Calculated properties

[binary-encounter-Bethe (BEB) theory on G0W0 levels//ωB97X-D3(BJ)] gaseous Ge(O)H2, name: dihydridooxogermanium (remark: not checked against measurements): incident electron energy at maximum ionization cross section = 72 eV
[binary-encounter-Bethe (BEB) theory on G0W0 levels//ωB97X-D3(BJ)] gaseous GaMe3(OH2), name: aquatrimethylgallium (remark: not checked against measurements): incident electron energy at maximum ionization cross section = 74 eV
[binary-encounter-Bethe (BEB) theory on G0W0 levels//ωB97X-D3(BJ)] gaseous POCl, name: chlorooxophosphorus (remark: not checked against measurements): incident electron energy at maximum ionization cross section = 76 eV
[binary-encounter-Bethe (BEB) theory on G0W0 levels//ωB97X-D3(BJ)] gaseous SnF2Cl, name: chlorodifluorotin (remark: not checked against measurements): incident electron energy at maximum ionization cross section = 84 eV
[binary-encounter-Bethe (BEB) theory on G0W0 levels//ωB97X-D3(BJ)] gaseous TeMe(NCO), name: (isocyanato)(methyl)tellurium (remark: not checked against measurements): incident electron energy at maximum ionization cross section = 72 eV
[binary-encounter-Bethe (BEB) theory on G0W0 levels//ωB97X-D3(BJ)] gaseous AlBr3, name: aluminium tribromide (remark: not checked against measurements): incident electron energy at maximum ionization cross section = 60 eV
[binary-encounter-Bethe (BEB) theory on G0W0 levels//ωB97X-D3(BJ)] gaseous SnH3(vinyl), name: trihydrido(vinyl)tin (remark: not checked against measurements): incident electron energy at maximum ionization cross section = 62 eV
[binary-encounter-Bethe (BEB) theory on G0W0 levels//ωB97X-D3(BJ)] gaseous InMe3(NH3), name: amminetrimethylindium (remark: not checked against measurements): incident electron energy at maximum ionization cross section = 72 eV